DFT results

At the r2SCAN+rVV10 level, triclinic C₆H₁₈CoHgN₄S₅Sb₂ [P-1, #2] shows an electrons per atom (filled shells, Co 3d) of 7.3, a band centre from the valence band top (filled shells, Co 3d) of -1.96 eV, an electrons per atom (filled shells, Sb 5s) of 1.8, a band centre from the valence band top (filled shells, Sb 5s) of -8.36 eV, an electrons per atom (filled shells, Sb 5p) of 2.1 and a band centre from the valence band top (filled shells, Sb 5p) of -3.10 eV.
According to r2SCAN, La3MgC4 [C2/m] has a unscreened plasma energy of free electrons of 3.20 eV, a least unscreened plasma energy over polarisations of 2.99 eV, a lowest plasmon of 12.78 eV, a sunlight absorbed by an opaque piece of 50 %, a daylight through a 10 nm film of 37 % and a width of hyperbolic range of 0.00 eV.